DFT results

With LAK on r²SCAN geometries, we obtain for an O atom (bonded to 1 In, 1 Ga and 1 Zn at 1.87 to 2.01 Å) in a-InGaZnO4 (low density, 5.53 g/cc) (quenched sample no. 4, free of defects) (remark: such values missed their lab check; a learned potential made the glass) a ¹⁷O quadrupole coupling constant (C_Q) of 5.19 MHz.